Calculated properties

| Compound | Space group | System | Method | Result |
|---|---|---|---|---|
| TaInMnO$_6$ | P4$_2$nm | - | r²SCAN+U | largest spin moment within a sphere 2.63 μB; best other order less best altermagnet -9.1 meV per magnetic atom |
| PbCdSe$_2$O$_8$ | R-3 | - | r2SCAN | electron mass (in the ab plane) 0.52 m_e; electron mass (along c) 1.1 m_e |
| Y2Pd2Au | P4/mbm | - | r2SCAN | elastic constant (C11) 118 GPa; elastic constant (C12) 104 GPa; elastic constant (C13) 80.6 GPa; elastic constant (C33) 134 GPa; elastic constant (C44) 37.7 GPa; elastic constant (C66) 34.8 GPa |
| Ir$_6$MnW | P4/mmm | 193Ir Mössbauer effect | r2SCAN | mean isomer shift against Ir metal 0.43 mm/s |
| Nb$_2$TaGe$_6$ | C222 | - | r2SCAN | plasma frequency 3.54 eV; rms Fermi velocity 4.05 ×10⁵ m/s; resistivity times mean free path 17.7 ×10⁻¹⁶ Ω m²; lowest plasma frequency 3.37 eV; highest plasma frequency 3.75 eV; resistivity times mean free path along best axis 16.5 ×10⁻¹⁶ Ω m² |
| AlNi$_2$Si | P6$_3$/mmc | - | r2SCAN | interband ε2 (0.5 eV) 18; interband ε2 (0.75 eV) 5.4; interband ε2 (1 eV) 6.3; interband ε2 (1.25 eV) 12; interband ε2 (1.5 eV) 15; interband ε2 (2 eV) 17 |
| NbBiRa$_2$O$_6$ | R-3 | - | r2SCAN | electron density of states mass 2.6 m_e; effective density of conduction states at 300 K 1e+20 per cm³; distance to the next conduction band 0.10 eV; hole mass 0.39 m_e; hole density of states mass 0.91 m_e; effective density of valence states at 300 K 2.2e+19 per cm³ |
| NpRbH$_2$Cl$_8$ | P-1 | - | r²SCAN+rVV10 | energy above hull 24 meV/atom; cohesive energy 3.28 eV/atom; density 3.00 g/cm³; formation energy with spin-orbit coupling -1.550 eV/atom |